DFT results

Calculations on an O atom (bonded to 3 Al at 1.81 to 1.88 Å; 4.8 Å into the amorphous Al2O3 from the interface) in a stack of non-crystalline Al2O3 layer over a non-crystalline InGaZnO4 underlayer with HSE06 ΔSCF (remark: atoms' shifts narrowly missed their lab check; one small model of the interface; the band offset between the layers probably has the wrong sign) yield an oxygen 1s binding energy minus its average over the interior of the amorphous InGaZnO4 layer of 0.00 eV.
With transition-state theory on optB88-vdW//r²SCAN+rVV10, we obtain for HfI4 adsorbed on a full inhibitor layer of pyridine (bound by pyridine → C5H4N* + ½ H2; 4.7 per nm²), less one molecule per cell, on clean (111) surface of copper (1.48 nm² cell) (remark: not checked against measurements; the inhibitors move aside, over an unknown barrier; with estimated vibrations) an Arrhenius activation energy for molecular desorption (250 °C) of 1.15 eV, a log10(k_des/s⁻¹) for molecular desorption at 150 °C of 4.5, a log10(k_des/s⁻¹) for molecular desorption at 250 °C of 7.1 and a log10(k_des/s⁻¹) for molecular desorption at 350 °C of 8.9.
With r²SCAN + Landauer transport, we obtain for a melt-quenched Ti2ON film of about 10 Å thickness between two fcc Ir(111) crystals (the lowest in energy of 3 small samples, listed from the bottom up, close-packed rows parallel, the two leads aligned) (remark: this method missed its lab check on sharp joins of pure metals; a learned potential made the glass) an AR of 6.98 fΩ m², an average probability of electron reflection of 93.0 % and a Landauer–Büttiker conductance per unit area of 0.1332 ×10¹⁵ S/m².
With r2SCAN, we obtain for Al vacancy in Al3Ti (I4/mmm) (D022 structure) (remark: not checked against measurements) an activation volume of migration along the c axis of 3.2 Å3, an effective attempt frequency from the Vineyard formula, c direction of 12 THz and an absolute value of the imaginary vibrational frequency at the transition state for the jump along the c axis of 4.8 THz.
Calculations on an O atom (bonded to 2 In, 1 Ga and 1 Zn at 1.96 to 2.23 Å) in amorphous InGaZnO4 generated with a cooling rate of 270 K/ps (defect-free, quenched sample 7) with LAK on r²SCAN geometries (remark: such values missed their lab check; a learned potential made the glass) yield a C_Q (e²qQ/h) of ¹⁷O of -3.94 MHz.
With PBEsol, we obtain for an interstitial Cl atom in platinum dialuminide (No. 225) (remark: not checked against measurements; a host atom left its site as it relaxed) a relative formation energy of Cl (most stable site = 0) under extreme Pt-rich conditions, at which a native defect forms at no energy cost of 1.83 eV, a relative formation energy of Cl (most stable site = 0) under extreme Al-rich conditions, at which a native defect forms at no energy cost of 3.02 eV and a formation energy relative to the most stable Cl site, at the midpoint of the chemical potential range of 2.43 eV.
With transition-state theory on HSE06-D3(BJ)//r²SCAN+rVV10, we obtain for the reaction O-[C3H9Si]* + Hf(NMe2)4 → O-Hf(NMe2)3* + [C3H9Si]NMe2 (Hf(NMe2)4 = tetrakis(dimethylamido)hafnium) at a full inhibitor layer of (dimethylamino)trimethylsilane (bound by SiMe3(NMe2) + H* → SiC3H9* + C2H7N; 0.7 per nm²) on SiOCH model surface of methylated a-SiO2 (2.8 Si-CH3/nm², 1.4 OH/nm²) (1.45 nm² cell, gas at 10 Pa) (remark: not checked against measurements; an unconfirmed saddle; one patch of a glass that a learned potential made; the slab may have a lower form; with estimated vibrations) a log10 of the first-order rate constant for reaction of the adsorbed species, in s⁻¹, at 250 °C of -6.0.
Calculations on an Al atom occupying a Ge lattice site in rutile germanium dioxide (No. 136) (charge 0, spin 1/2, about Cs symmetry, nucleus: Ge with 6 O at 1.83 to 2.02 Å, 2.02 Å from the atom with the most spin) with r²SCAN on HSE06 geometries (remark: the isotropic part lacks core polarization) yield a ⁷³Ge Fermi contact hyperfine interaction of 5.58 MHz and a uniaxial part (A∥ − A_iso)/2 of the Ge-73 hyperfine tensor of 0.17 MHz.
Calculations on a free-standing (001) film of 6 cation layers cut from monoclinic (P21/c) Hf0.5Zr0.5O2 (Hf and Zr in alternate planes, with 3 H2O taken up on each face per 27 Å² cell) with LDA on r²SCAN+rVV10 geometries (remark: the same calculation in r2SCAN+rVV10 missed its lab check) yield a surface energy γ (mean of both faces, relative to the crystal and free H2O at 0 K) of -1.0 J/m^2 and a mean H2O uptake energy per molecule, relative to the adsorbate-free film (negative if downhill) of -1.623 eV.
Calculations on HF adsorbed on aminated monoclinic HfO2(001), with 3.8 bridging NH2 and 3.8 bridging OH per nm² (coverage 0.95 per nm², intact) with RPBE-D3//r²SCAN+rVV10 (remark: not checked against measurements; the surface is metastable, as it has a lower form; at best metastable, as a reacted form is lower in r2SCAN+rVV10) yield an E_slab+ads − E_slab − E_ads,free of -0.39 eV.
Calculations on the surface dissociation step CH3CH2CH3* + * → CH3CH2CH2* + H* on Al/Ni-terminated NiAl(110) with RPBE//rev-vdW-DF2 (remark: not checked against measurements) yield a ΔE of reaction with adsorbates at infinite separation of 1.05 eV.
Calculations on the gas-phase reaction BBr3(OMe2) → BBr3 + Me2O with a collision-limit estimate on PBE0-D3(BJ) (remark: not checked against measurements; at the collision or kT/h limit) yield a log10 of an upper bound on the high-pressure rate constant in s⁻¹ at 300 °C of 13.1.
Calculations on a Pt atom occupying a Ga lattice site in CuAu-I ordered InGaAs2 (No. 115) (net spin 1 μB at charge 0 and 0 μB at charge -1) with r2SCAN (remark: one charge would lose its carrier to a band; such values missed their lab check) yield a PL band width W(0 K) for hole capture by the -1 state of 0.09 eV.
Calculations on an F atom (bonded to Si of the surface; one of 3 alike) of reacted ClF3 (split into Cl (on Si) and 3 × F (on Si)) on Si(100)-(2×1), with one Cl on each dimer atom (coverage 0.85 per nm²) with r²SCAN ΔSCF on r²SCAN+rVV10 geometries (remark: other products may be lower) yield a F 1s binding energy (referenced to the vacuum level of the adsorbate-free surface, calibrated to one measured line) of 691.78 eV.
Calculations on an isolated pair of neutral Sr and Lu atoms (lowest electronic state found, relative to the separate atoms) with scalar-relativistic r²SCAN (remark: not checked against measurements) yield an interaction energy ΔE_int at 2.4 Å of 1.171 eV, an interaction energy ΔE_int at 2.6 Å of 0.341 eV, an interaction energy ΔE_int at 2.8 Å of -0.148 eV and an interaction energy ΔE_int at 3 Å of -0.388 eV.
With RPBE + Boltzmann transport, we obtain for epsilon-Au3In (with the a axis shorter than b) (remark: the same calculation in r2SCAN missed its lab check) a phonon-limited electrical resistivity along a at 673 K of 25.4 micro-ohm cm, a ρ_ph along the b axis at 673 K of 32.9 micro-ohm cm, a ρ_c(673 K), phonon-limited of 36.2 micro-ohm cm and a phonon-limited electrical resistivity at 673 K, averaged over directions of 30.8 micro-ohm cm.
With transition-state theory on ωB97M-V//r²SCAN+rVV10, we obtain for the reaction O-H* + MoO2Cl2 → O-MoO2Cl* + HCl at a full inhibitor layer of butylphosphonic acid (bound by BuPO3H2 + OH* → PC4H10O3* + H2O; 3.4 per nm²) on amorphous TiO2 with 4.1 OH/nm² (1.46 nm² cell, gas at 10 Pa) (remark: not checked against measurements; a higher saddle may lie on the way; an unconfirmed saddle; one patch of a glass that a learned potential made; the separated products may be too high; with estimated vibrations) a log10 of the net rate per site in s⁻¹ at 250 °C, ignoring competing reactions of -21.5, a log10 of the net rate per site in s⁻¹ at 400 °C, ignoring competing reactions of -16.9 and a log10 of the net rate per site in s⁻¹ at 550 °C, ignoring competing reactions of -13.9.
Calculations on an O atom (neighbours Ga at 1.83 Å (which has 4 O), Ga at 1.92 Å (4 O), Ga at 2.15 Å (5 O)) in amorphous In-Ga-Zn oxide (In:Ga:Zn = 1:4:1) (defect-free, quenched sample 2) with HSE06 ΔSCF on r²SCAN geometries (remark: not checked against measurements; a learned potential made the glass) yield an O 1s chemical shift in binding energy, referenced to the average of all O sites in the defect-free film of 0.12 eV.
Calculations on the gas-phase reaction Al(CH3CH(CH2)CH3)2Br → Al(CH3CH(CH2)CH3)(CH3CHCH2)Br + CH3 with PBE0-D3(BJ) (remark: not checked against measurements) yield a 298 K enthalpy of reaction of 310.1 kJ/mol and a ΔS_rxn (298 K, 1 bar) of 173 J/(mol K).
With HISS, we obtain for an N vacancy near the interface of Si3N4 deposited on the polar faces of GaN (1.4 Å into the GaN from interface 1, the Ga face, (0001), of GaN against Si3N4, at a site bonded to 4 Ga) (remark: one site in one model; a metastable level in HSE06; the same calculation in HSE06 missed its lab check) an E_t − E_v (+3/+2), GaN of 0.94 eV and an E_t − E_v (+2/+1), GaN of 0.78 eV.
Calculations on a Si atom occupying a Zn lattice site in wurtzite zinc oxide (No. 186) with HSE06 + a hydrogenic model with r²SCAN's band mass (remark: the host's gap may be too narrow) yield a (2+/+) charge transition level above the VBM of 2.41 eV, a (2+/+) charge transition level below the CBM of 0.13 eV, a (+/0) charge transition level above the VBM of 2.51 eV and a (+/0) charge transition level below the CBM of 0.03 eV.
With r²SCAN+rVV10, we obtain for oxygen vacancy near the a-Al2O3/a-InGa3Zn2O8 interface (0.3 Å into the amorphous InGa3Zn2O8 from interface 1, total charge 0, reaction: the O vacancy + H2 → 2 H on its cations) (remark: one path at one site in one model; the products have a lower arrangement; not checked against measurements) a final-state energy, E_FS, with the bare neutral site and H2 in the gas phase as the energy zero of 0.92 eV.
With scalar-relativistic PBE0, we obtain for the isolated neutral Zn–Zr diatomic system (lowest electronic state found, head-on collision, by centre-of-mass energy) (remark: not checked against measurements) a distance of closest approach at 1000 eV of 0.607 Å and a distance of closest approach at 3000 eV of 0.4271 Å.
Calculations on the reactant-side complex (gas-phase ligand exchange, RhCl3 + BH3 → RhHCl2 + BH2Cl) (singlet) with PBE0-D3(BJ)//ωB97X-D3(BJ) (remark: not checked against measurements; a ground state's spin is unsure) yield a ΔH_298 with respect to the isolated reactants of -97.7 kJ/mol.